First-principles data

formula & system & method & remark & result \\
\hline
ZnO(10-10) (wurtzite, clean surface) & C atom (in C2H6N; bonded to 3 H and N; one of 2 alike) of the adsorbed product of the step SiH(NMe2)3 → SiH(NMe2)2* + NMe2*, coverage 0.75 per nm² & PBEsol ΔSCF on r2SCAN+rVV10 geometries & its lab check passed, but had no case like this; the product may have lower forms & core-level C 1s binding energy (from the vacuum level of the adsorbate-free surface, calibrated to one measured line) 290.13 eV \\
B on Si's site with added H near the interface of SiO2 on Si0.75Ge0.25(001) strained to Si & 3.5 Å into the Si0.75Ge0.25 from interface 1 & HISS & one site in one model; not checked against measurements & passivation reaction energy (negative if exothermic) exchanging atoms with H2 molecules (Fermi level at mid-gap of Si0.75Ge0.25) 0.44 eV \\